Task: estimate the rev-vdW-DF2 result for SiI₃OH(ads) on Mo₃Si(110) with Si termination.
Answer: shortest bond from adsorbate Si to surface Si 2.45 Å, d_min(I–Mo), adsorbate I to surface Mo 2.87 Å, O-H bond length of the adsorbed species 0.97 Å, O-Si bond length of the adsorbed species 1.66 Å and largest Si-I bond length inside the adsorbate 2.81 Å

Q: What does B2GP-PLYP-D3(BJ)//ωB97X-D3(BJ) give for gaseous TiF(NMe2) (name: (dimethylamido)fluorotitanium) (remark: not checked against measurements; spin-contaminated)?
A: The vertical electron affinity is 0.36 eV, the adiabatic electron affinity (AEA) is 0.45 eV and the vertical detachment energy of the anion is 0.49 eV.

Q: What does r2SCAN + spin-orbit coupling + Boltzmann transport with a constant mean free path give for Ni3Ti-type HfPt₃ (r2SCAN structure) (remark: the same calculation in r2SCAN missed its lab check)?
A: The Hall carrier concentration nH at 295 K (from the magnitude of the mean RH) is 0.519 ×10²² cm⁻³ and the ratio of Hall mobility to mean free path (in nm) at 295 K is 1.41 cm²/Vs.

Q: What does rev-vdW-DF2 give for CH₂C(C)CHC* on Ru(0001)?
A: The d_min(C–Ru), adsorbate C to surface Ru is 1.99 Å, the maximum C–C bond distance in the adsorbate is 1.48 Å and the C-H bond length of the adsorbed species is 1.09 Å.

Task: estimate the HSE06 + Boltzmann transport with a constant mean free path result for HfP2 (Pnma) (r2SCAN structure, axes b < a < c) (remark: the same calculation in r2SCAN missed its lab check; the mean Hall coefficient's sign depends on the scattering that is assumed; so anisotropic that a polycrystal's value can lie far from the mean).
Answer: Hall carrier concentration nH at 295 K (from the magnitude of the mean RH) 1.03 ×10²² cm⁻³ and ratio of Hall mobility to mean free path (in nm) at 295 K 0.908 cm²/Vs

Q: What does r²SCAN give for iodine trapped by the titanium vacancy in titanium(III) nitride (Fm-3m) (I next to 6 N and 4 Ti)?
A: The lowest of the three local vibrational mode energies of I (host atoms fixed) is 22 meV, the intermediate ħω of the three localized I modes in a rigid host lattice is 22 meV and the highest of the three localised-mode energies of iodine (frozen host) is 29 meV.

Task: estimate the ωB97X-D3(BJ) result for gaseous GaMePh⁺ (singlet, cation of: methyl(phenyl)gallium).
Answer: q_Hirshfeld(Ga) 0.81 e, Hirshfeld (stockholder) charge of the coordinated methyl group 0.05 e and Hirshfeld charge on the phenyl ligand 0.14 e

Task: estimate the r2SCAN with semicore states result for an O atom (bonded to 2 In and 2 Ga at 1.90 to 2.41 Å) in amorphous In-Ga-Zn oxide (In:Ga:Zn = 3:2:1) (defect-free, quenched sample 1) (remark: such values missed their lab check; a learned potential made the glass).
Answer: ¹⁷O quadrupolar coupling constant C_Q 3.62 MHz

Task: estimate the r2SCAN+rVV10 result for the reaction La-O + HF → La-F + H-O of one molecule with one La-O bond in La₂Si₂O₇ in the amorphous state (at one 2.45 Å bond picked as typical, with the attacked La bonded to 7 O, and the leaving O to 1 Si and 2 La at angles of 97° and 145° to the bond, in the product) (remark: a learned potential made the glass; other bonds change too; the molecule falls apart with no barrier).
Answer: Bader effective charge of the La being attacked 2.20 e, Bader charge of the leaving oxygen -1.50 e, Bader charge on the F atom of the molecule -0.80 e and net Bader charge on the transferring H 0.65 e

Q: What does rev-vdW-DF2//r2SCAN+rVV10 give for Ti(OiPr)4 adsorbed on a free monolayer of MoS2 (coverage 0.72 per nm², intact) (remark: not checked against measurements)?
A: The binding energy to the surface (negative if bound) is -0.96 eV.

Task: estimate the a collision-limit estimate on PBE0-D3(BJ) result for the gas-phase reaction SiMe3Et → SiMe2Et + Me (remark: not checked against measurements).
Answer: maximum possible log10 k∞ at 200 °C, k∞ in s⁻¹ -22.1, maximum possible log10 k∞ at 300 °C, k∞ in s⁻¹ -15.0 and maximum possible log10 k∞ at 400 °C, k∞ in s⁻¹ -10.0

Task: estimate the r2SCAN with half a core hole result for an O atom (neighbours Ga at 1.86 Å (which has 4 O), Ga at 1.88 Å (4 O), In at 2.20 Å (5 O); 2.41 Å from the defect) at an O vacancy (charge +2; the missing O was bonded to 2 Ga and 1 Zn; nearest metals Ga at 1.6 Å, Zn at 1.9 Å, Zn at 2.5 Å, Ga at 2.8 Å and Zn at 3.1 Å) in amorphous InGaZnO4 (remark: such values missed their lab check; a learned potential made the glass; includes a lasting rearrangement of the glass).
Answer: ΔE_onset (O K-edge XAS, relative to the same atom without the defect) 0.95 eV and E_centroid(with defect) − E_centroid(without defect) for the same atom's O K-edge absorption 0.45 eV

Q: What does ωB97M-V//ωB97X-D3(BJ) give for gaseous Rh(CO)(NH3)⁻ (anion of: ammine(carbonyl)rhodium)?
A: The ground-state spin multiplicity (2S + 1) is 1.

Task: estimate the r2SCAN-D4//PBE0-D3(BJ) result for the gas-phase reaction AlH2(dmap) → AlH(CH3N(CH3)CH2CH(CH2)O) + H2 (dmap: 1-dimethylamino-2-propoxide) (remark: the same calculation in ωB97M-V missed its lab check on main-group barriers).
Answer: activation enthalpy at 298 K (one step) 235.1 kJ/mol

Q: What does HSE06 give for an O vacancy with added H and F near the interface of amorphous Al2O3 on amorphous InGaZnO4 (2.4 Å into the amorphous InGaZnO4 from interface 1) (remark: one site in one model; not checked against measurements)?
A: The binding energy (positive if bound) relative to a free H atom and a free F atom (charge 0 before and after) is 7.38 eV.

Task: estimate the r2SCAN+rVV10 result for the band of the Si-O stretch of O bonded to Hf and Si (mixed with the bend of OH bonded to Hf and Si; motion of the slab's own bonds; the lower in wavenumber of 2 such; one mode per cell) at the reacting site before the step O-H* + (O)2HfCl2* → (O)3HfCl* + HCl (earlier: HfCl4 binds at O-H and loses Cl as HCl, then the grafted group loses Cl as HCl to another O-H) on amorphous SiO₂ surface carrying 4.1 × 10¹⁴ OH/cm² (1.5 nm² cell) (remark: one small patch, and a learned potential made the glass).
Answer: ⟨d⟩ of the stretching bonds 1.604 Å, bond-projected interatomic force constant in Cartesian coordinates 26.7 eV/Å² and contribution of the assigned motion to the band 31 %

Q: What does HSE06 give for Ca,O-codoped wurtzite AlN with 4.17% of the cation sites occupied by Ca and 4.17% of the anion sites by O (stress-free, one quasi-random Al46Ca2N46O2 cell) (remark: this method missed its lab check)?
A: The calculated bandgap (counting any defect levels) is 5.12 eV.

Task: estimate the r2SCAN+rVV10 result for Mo(CO)6 adsorbed on H-terminated 4H-SiC(0001) (one H per surface Si atom) (0.98 nm² cell) (remark: not checked against measurements; on the hexagonally stacked one of this polytype's two terraces).
Answer: E_ads of the molecule (negative = bound) -0.29 eV

Q: What does scalar-relativistic MP2 give for an isolated system of one neutral helium atom and one neutral rhodium atom (lowest electronic state found, head-on collision, by centre-of-mass energy) (remark: not checked against measurements)?
A: The minimum internuclear distance at a collision energy of 1 eV is 1.428 Å, the minimum internuclear distance at a collision energy of 10 eV is 1.060 Å, the minimum internuclear distance at a collision energy of 30 eV is 0.850 Å, the minimum internuclear distance at a collision energy of 100 eV is 0.621 Å, the minimum internuclear distance at a collision energy of 300 eV is 0.4401 Å and the minimum internuclear distance at a collision energy of 1000 eV is 0.270 Å.

Task: estimate the RPA@PBEsol//r2SCAN+rVV10 result for EtSH adsorbed on amorphous Al2O3 with 7.2 OH per nm² (coverage 0.90 per nm², intact) (remark: not checked against measurements; one small patch, and a learned potential made the glass; the surface is metastable, as it has a lower form).
Answer: binding energy to the surface (negative if bound) -0.61 eV

Q: What does ωB97M-V//r2SCAN+rVV10 give for the reaction GeH2* → Ge* + H2(g) (elimination from an adsorbed fragment; the group's H leaves with one of its own H atoms) bridging neighbouring atoms of two dimers in one row (Si and Si) on H/Si(001)-(2×1), H-covered everywhere but the reaction site (2.36 nm² cell) (remark: not checked against measurements)?
A: The ΔE‡ is 1.80 eV and the reverse reaction barrier relative to the adsorbed product state is 1.02 eV.

Task: estimate the ωB97M-V/SMD//B3LYP-D4 with no outer waters result for the aqueous species Ru(C₆H₅O₃)(H₂O)₄²⁺ (octahedral, doublet, ligand bound by 1 carbonyl O and 1 phenolic O; ligand, in any protonation state: maltolate).
Answer: Wiberg bond order from Ru to the ligand's phenolic O 0.66, Wiberg bond order from Ru to the ligand's carbonyl O 0.43, smallest Wiberg bond order among the Ru–OH2 bonds 0.29 and maximum Ru–OH₂ Wiberg bond index 0.37

Task: estimate the r2SCAN+rVV10 result for the reaction Si-O + HCl → Si-Cl + H-O of one molecule with one Si-O bond in Si₂₂C₂₂O₃₃H₆₆ model of organosilicate glass (SiCOH) with a methyl-to-silicon ratio of 1 (at one 1.63 Å bond picked as typical, with the attacked Si bonded to 3 O and 1 C, and the leaving O to 2 Si at an angle of 133° to the bond, in the product) (remark: the glass is a bond-switching model).
Answer: Bader effective charge of the Si being attacked 3.07 e, Bader charge of the leaving oxygen -1.47 e, Bader charge on the Cl atom of the molecule -0.77 e and net Bader charge on the transferring H 0.64 e

Q: What does r2SCAN + a Boltzmann size-effect model give for Pt5AgSi (P4/mmm) ((101) top surface, current along [010], single crystal with fully diffuse surfaces) (remark: not checked against measurements; its bulk resistivity comes from a calculation that missed its lab check)?
A: The thin-film resistivity at 295 K and 5 nm thickness is 24.1 μΩ-cm, the thin-film resistivity at 295 K and 10 nm thickness is 18.4 μΩ-cm and the thin-film resistivity at 295 K and 20 nm thickness is 15.4 μΩ-cm.

Task: estimate the r²SCAN result for the He–vacancy complex in elemental rhodium (Fm-3m) (He next to 12 Rh).
Answer: lowest of the three local vibrational mode energies of He (host atoms fixed) 53 meV, intermediate ħω of the three localized He modes in a rigid host lattice 53 meV and highest of the three localised-mode energies of helium (frozen host) 53 meV

Q: What does transition-state theory on r2SCAN+rVV10 give for the reaction MoO2Cl2 → MoO2Cl* + Cl* at a full inhibitor layer of butanethiol (bound by BuSH → C4H9* + S* + ½ H2; 2.7 per nm²) on clean W(110) (1.48 nm² cell, gas at 10 Pa) (remark: not checked against measurements; from a constrained structure, not a true saddle; the adsorbed precursor is ionized, so this holds only at about one per cell; the inhibitors move aside, over an unknown barrier; the top may be a constrained point on the way into the layer; with estimated vibrations)?
A: The log10 of the site-normalized net reaction rate in s⁻¹ at 250 °C, with competing channels neglected is -0.3, the log10 of the site-normalized net reaction rate in s⁻¹ at 400 °C, with competing channels neglected is -0.4 and the log10 of the site-normalized net reaction rate in s⁻¹ at 550 °C, with competing channels neglected is -0.7.

Task: estimate the r²SCAN result for slip by 1/2[1-10] on (111) in CdTe (F-43m) (in the shuffle set, under 3% compressive strain along the plane's normal, counting the work against that constant stress).
Answer: Burgers vector magnitude of the slip 4.637 Å

Task: estimate the optB88-vdW//rev-vdW-DF2 result for Co(CO)₄(g) + Si₂H₆(g) → CoSi₂(s) + 4 CO(g) + 3 H₂(g) (remark: this method missed its lab check, putting depositions too far uphill).
Answer: E_elec(products) − E_elec(reactants) 0.71 eV, reaction free energy at 200 °C with each gas at 1 bar -2.34 eV, reaction free energy at 300 °C with each gas at 1 bar -2.91 eV and reaction free energy at 400 °C with each gas at 1 bar -3.49 eV

Q: What does r²SCAN give for interstitial C at the coincidence interface of NiAl(110) with bcc Ta(110) (one solute atom per 0.70 nm², matched at 2:3 surface cells, rotated by 0°, Ta strained by 0.1% and 0.1%) (remark: not checked against measurements; an idealized interface, with no sites tried inside the Ta; the conductor would break within itself first)?
A: The free-surface segregation energy from an interstitial site in bulk NiAl (negative if bound) (solute on the Ta fracture surface) is -4.41 eV.

Task: estimate the PBEsol with a finer k-mesh on r2SCAN+rVV10 geometries result for a ferroelectric Pca2_1 Hf₀.₅Zr₀.₅O₂(111) film sandwiched between Ru(0001) electrodes under short-circuit conditions (6 cation planes thick, ordered alloy, hcp Ru strained to fit the film, abrupt single-domain model, polarization counted from cubic fluorite, with Y in place of all the outermost cations and 1/2 O removed for each outermost cation at its top interface, polarized toward the top interface) (remark: the same calculation in HSE06 missed its lab check).
Answer: Schottky barrier for electrons ΦBn (P away from the contact) 1.51 eV, n-type Schottky barrier with polarisation pointing towards the interface 1.78 eV, hole Schottky barrier height with polarization pointing away from the interface 2.45 eV and p-type SBH (polarization into the interface) 2.18 eV

Q: What does PBEsol give for iridium (Fm-3m) (in shear on (001) along [110], other stresses relaxed) (remark: the same calculation in r2SCAN missed its lab check; in r2SCAN an instability sets in before the peak)?
A: The theoretical shear strength at the first true-stress peak is 33.8 GPa.

Q: What does LAK on r2SCAN geometries give for an In atom (bonded to 5 O; 3.08 Å from the defect) at interstitial H (charge +1; as a hydroxyl; nearest metals In at 2.6 Å, In at 2.6 Å, In at 2.7 Å, Ga at 2.8 Å and In at 3.0 Å) in amorphous indium gallium zinc oxide with an atomic ratio of In:Ga:Zn = 4:2:3 (remark: such values missed their lab check, which had only other elements; a learned potential made the glass)?
A: The ¹¹⁵In quadrupole coupling C_Q (eQV_zz/h) is -161 MHz.